Calculated properties

WMoTe4 (#31), two-dimensional structure, 2 ML by optB88-vdW -> work function 4.7 eV
Hf2InN (R-3m), As substituting for N, 1 in 7 by r2SCAN meta-GGA -> density of states within about 0.4 eV of the Fermi level 0.375 states/eV per atom
Ca2Ag (Pnma) by GGA-PBEsol -> lowest optical phonon at the zone centre (negative if imaginary) 30.25 cm⁻¹
In3B2PAs4 (#44) by HISS (remark: doubtful) -> computed smallest direct gap 0.631 eV
Ca2Pt3CuGa4 (#115), Sc replacing Ca, sublattice concentration 1/8 by GAM -> density of states within about 0.4 eV of the Fermi level 0.505 states/eV per atom
A15 Cr by HSE06 hybrid DFT -> computed band gap 0.0 eV; vs experimental value: Cr (bcc, Im-3m): band gap = 0 eV (a metal, no gap)
In3Ga5N8 (#8), neutral vacant Ga site (site 3 of 3), 32 atoms/cell by r2SCAN meta-GGA -> net spin moment of the cell 3 μB, largest spin moment on one atom 0.651 μB
L12 Ni3Si, Rh replacing Ni, sublattice concentration 1/24 by WC -> density of states within about 0.4 eV of the Fermi level 0.692 states/eV per atom
HfZrN2 (#59), W replacing Hf, sublattice concentration 1/8 by HSE06 hybrid DFT -> density of states within about 0.4 eV of the Fermi level 0.236 states/eV per atom
AuInSn(110) slab (#216), t_film = 4.7 Å by r2SCAN+SOC (remark: doubtful) -> density of states within about 0.2 eV of the Fermi level 0.548 states/eV per atom
Ca2AlGeAs(010) slab (#11), t_film = 12.7 Å by r2SCAN meta-GGA -> ionization energy 3.8 eV
Hf2C(11-20) slab (#166), t_film = 6.5 Å by GGA-PBEsol (remark: doubtful: the average over energy may be far from the value at the Fermi level itself, and can even change the other way) -> density of states within about 0.2 eV of the Fermi level 0.929 states/eV per atom
In3As2Sb (#186), neutral vacant Sb site, 36 atoms/cell by r2SCAN meta-GGA (remark: doubtful: the moment doesn't fit the electron count, so bands are partly filled on this k-mesh) -> net spin moment of the cell 0.753 μB, largest spin moment on one atom 0.074 μB
Zr3NbPd2, (110)-oriented film, t_film ≈ 10 Å, surface ∥ parent {110}_cubic, outermost Pd → Cu by r2SCAN meta-GGA -> density of states within about 0.2 eV of the Fermi level 1.256 states/eV per atom
CdTiAlGa (#25) by r2SCAN-L -> density of states within about 0.4 eV of the Fermi level 0.373 states/eV per atom
CaCuAl(100) slab (#139), t_film = 4.3 Å by optB88-vdW -> computed band gap 0.0 eV